Crystal; Space group; Theory; Result
sudburyite (PdSb); -; r2SCAN; "elastic constant (C11) 154 GPa; elastic constant (C12) 112 GPa; elastic constant (C13) 82.6 GPa; elastic constant (C33) 176 GPa; elastic constant (C44) 43.8 GPa"
Sc2ZrRu; Immm; r2SCAN; "absorption of a small sphere in water (400 to 700 nm) 14 μm²/μm³; absorption of a small sphere in water (700 to 1350 nm) 5.1 μm²/μm³"
HfCuZn2; F-43m; r2SCAN; "mean Bader basin volume (Hf) 14.2 Å³; mean Bader basin volume (Cu) 15.6 Å³; mean Bader basin volume (Zn) 14.9 Å³"
BaSrAgAu; Amm2; r2SCAN; "colour CIELAB (L*) 74; colour CIELAB (a*) 5; colour CIELAB (b*) -1; colour CIELAB (C*) 5"